Simulation summary

Task: estimate the rMS-RPBEl result for Ru3Nb2 (I4/mmm, No. 139) (remark: doubtful: it includes the strain energy of another functional's geometry).
Answer: formation enthalpy -0.15 eV atom⁻¹

Q: What does PET-OMat-S (machine-learned potential) give for MnYSb2 (P4/nmm, No. 129)?
A: The formation enthalpy is -0.53 eV atom⁻¹.

Task: estimate the DFT-PBEsol result for Co2Au9Mn (P4/mmm, No. 123).
Answer: formation enthalpy 0.17 eV atom⁻¹

Q: What does DFT (LDA) give for Pt3Co4Nb2 (P-3m1, No. 164) (remark: doubtful)?
A: The formation enthalpy is -0.21 eV atom⁻¹.

Task: estimate the AM05 result for In4AlP3Bi2 (I-4m2, No. 119).
Answer: formation enthalpy -0.04 eV atom⁻¹

Q: What does DFT (LDA) give for Ag3NiRh2 (C2/m, No. 12) (remark: doubtful: it includes the strain energy of another functional's geometry)?
A: The formation enthalpy is 0.32 eV atom⁻¹.

Task: estimate the LAK result for Ag3AsS4 (I-42m) (remark: doubtful: it includes the strain energy of another functional's geometry).
Answer: formation enthalpy -0.25 eV atom⁻¹

Task: estimate the DFT-HSE06 result for AgAu5Pd6 (P2/m, No. 10).
Answer: formation enthalpy -0.13 eV atom⁻¹

Q: What does DFT-PBEsol give for ordered Si0.5Ge0.3Sn0.2 (Cm, No. 8)?
A: The formation enthalpy is 0.06 eV atom⁻¹.

Task: estimate the PET-MAD-S 1.6 (machine-learned potential) result for Pt10InPb (Pmmm).
Answer: formation enthalpy -0.16 eV atom⁻¹

Q: What does rev-vdW-DF2 give for PtN2O2 (R-3m)?
A: The formation enthalpy is -0.35 eV atom⁻¹.

Task: estimate the DFT-r2SCAN result for AgPAsN (C2, No. 5) (C2 ordering, 36% unlike pairs).
Answer: formation enthalpy 0.09 eV atom⁻¹

Task: estimate the DFT-PBEsol result for AuHg2GaSe3S (Cm).
Answer: formation enthalpy -0.25 eV atom⁻¹

Task: estimate the DFT-PBEsol result for NiFe5Co4 (P2/m, No. 10).
Answer: formation enthalpy 0.00 eV atom⁻¹

Q: What does mBEEF give for AgHg2GaTe4 (I-42m)?
A: The formation enthalpy is -0.31 eV atom⁻¹.

Task: estimate the BLYP result for ordered Mg0.25Zn0.75Te (P-43m, No. 215) (remark: doubtful: it includes the strain energy of another functional's geometry).
Answer: formation enthalpy -0.64 eV atom⁻¹

Q: What does PET-MAD-S 1.6 (machine-learned potential) give for LaAgPb (P63mc)?
A: The formation enthalpy is -0.60 eV atom⁻¹.

Q: What does r2SCAN+SOC give for MoHfSi2C4 (P3m1, No. 156)?
A: The formation enthalpy is 0.07 eV atom⁻¹.

Q: What does PET-OMAD-S (machine-learned potential) give for Mg2Si2SbPAs2 (C2, No. 5)?
A: The formation enthalpy is -0.24 eV atom⁻¹.

Q: What does DFT-PBEsol give for Sn2Ru (Fm-3m, No. 225)?
A: The formation enthalpy is -0.07 eV atom⁻¹.

Task: estimate the rVV10 result for C16H22Br6F2Sb2Sn (P-1).
Answer: formation enthalpy -0.27 eV atom⁻¹

Task: estimate the DFT-HSE06 result for CoTaSi (F-43m, No. 216) (remark: doubtful: it includes the strain energy of another functional's geometry).
Answer: formation enthalpy -0.54 eV atom⁻¹

Task: estimate the DFT-PBEsol result for In2BP2As (I-4m2, No. 119).
Answer: formation enthalpy 0.10 eV atom⁻¹

Q: What does PET-MAD-S 1.6 (machine-learned potential) give for La4TaAs2Te (P2/m)?
A: The formation enthalpy is -0.87 eV atom⁻¹.